First-principles data

CdBeGe₂P₄ (space group I4̄); DFT-r2SCAN; calculated band gap 1.25 eV
Si₅Ge₆C (space group P3m1), uniaxial strain ∥ [0001]: +1.5%, transverse dimensions constant; SOGGA11-X (remark: doubtful); calculated band gap 0.93 eV
Pd₅Pt₆Si (space group Cmmm), constrained to the Pt₆Ni₅Si lattice; DFT-r2SCAN; calculated band gap 0.00 eV
cubic K2TeCl6 (space group Fm-3m), on the lattice of Rb2TeCl6; HSE06@PBE; calculated band gap 3.29 eV
Ag3AsS4 (space group Pmn21), +4.5% shear strain between [100] and [010]; PBEsol+D3(BJ); calculated band gap 0.53 eV
Al₅Ag₃IrRu (space group Cm), constrained to the RuIrCu₃Al₅ lattice; DFT-HSE06; calculated band gap 0.00 eV
ordered ZnTe₀.₄S₀.₂Se₀.₄ (space group P1), ordering with P1 symmetry, 50% of pairs unlike; DFT-PBEsol; calculated band gap 1.22 eV
MoTa₂O₈ (space group Cmm2), at a pressure of 10 GPa; HSE06@PBE; calculated band gap 3.08 eV